Computed values

- ZnCoS2 (space group I-42d, No. 122): r2SCAN formation energy -0.74 eV per atom
- Co4Ni3Pt (space group P4/mmm): r2SCAN shear modulus 88 GPa, Young's modulus 232 GPa
- TlMoF4 (space group P21/c, No. 14), temperature: 300: r2SCAN share of the heat-carrying phonons' scattering that is by four-phonon collisions at 300 K by the Boltzmann equation in r2SCAN 26.1 %, free path beyond which half of the heat is carried at 300 K by the Boltzmann equation in r2SCAN 1.3 nm
- Be2Si8C9 (space group P-4m2): r2SCAN formation energy -0.28 eV per atom